Computed values

1. InGaZnO4 (amorphous, low density, 4.75 g/cm³), In atom (bonded to 5 O at 2.05 to 2.37 Å), quenched sample no. 2, free of defects: HSE06 on r2SCAN geometries (remark: such values missed their lab check, which had only other elements; a learned potential made the glass) ¹¹⁵In quadrupole coupling C_Q (eQV_zz/h) 143 MHz
2. rearranged configuration of a-SiO2 with free surface OH after HCl adsorption at 4.1 molecules/nm², cell area 1.45 nm²: rev-vdW-DF2//r2SCAN+rVV10 (remark: a rebuilt layer, which a real surface needn't reach; one patch of a glass that a learned potential made) modification-induced vacuum level shift, measured against the potential deep inside the slab 0.21 eV